[RPBE] ScSi2NbO8 (I-4m2), +2.4% (001) biaxial strain: reciprocal of the direction-averaged inverse hole effective mass = 2.236 mₑ